Simulation summary

According to r²SCAN, Ca8SnGe2 (C2/m, monoclinic) has an average net Bader charge per Ca atom of 1.09 e, an average net Bader charge per Sn atom of -3.07 e and an average net Bader charge per Ge atom of -2.84 e.
According to r²SCAN, MnCo3H4 (Pm-3m, cubic) has an average net Bader charge per Mn atom of 0.82 e, an average net Bader charge per Co atom of 0.22 e and an average net Bader charge per H atom of -0.37 e.
According to r²SCAN+rVV10, TlGeI2Br (I4cm, tetragonal) has an average net Bader charge per Tl atom of 0.70 e, an average net Bader charge per Ge atom of 0.83 e, an average net Bader charge per I atom of -0.47 e and an average net Bader charge per Br atom of -0.59 e.
According to r²SCAN, Sc2Ir5AlSi2 (P4/mbm, tetragonal) has an average net Bader charge per Sc atom of 1.72 e, an average net Bader charge per Ir atom of -1.64 e, an average net Bader charge per Al atom of 2.03 e and an average net Bader charge per Si atom of 1.37 e.
At the r²SCAN level, SrTm2O4 (Pnma) shows an average net Bader charge per Sr atom of 1.57 e, an average net Bader charge per Tm atom of 2.15 e and an average net Bader charge per O atom of -1.47 e.
At the r²SCAN level, YPdP (Pnma) shows an average net Bader charge per Y atom of 1.75 e, an average net Bader charge per Pd atom of -0.52 e and an average net Bader charge per P atom of -1.23 e.
At the r²SCAN level, Hf9InSn2 (P4/mmm, tetragonal) shows an average net Bader charge per Hf atom of 0.48 e, an average net Bader charge per In atom of -1.31 e and an average net Bader charge per Sn atom of -1.52 e.
At the r²SCAN+rVV10 level, Cs5Cu3I2Cl6 (Cmcm) shows an average net Bader charge per Cs atom of 0.85 e, an average net Bader charge per Cu atom of 0.50 e, an average net Bader charge per I atom of -0.57 e and an average net Bader charge per Cl atom of -0.77 e.